Computed values

Mo(Au) Σ3 (111)/[1-10] symmetric tilt grain boundary, bcc Mo host with Au at the boundary, solute on the Mo site 2.9 Å away from the interface plane, boundary area of 0.69 nm² per solute atom
functional: r2SCAN
remark: this method missed its lab check
segregation energy from a substitutional site in bulk Mo (negative if bound): -0.32 eV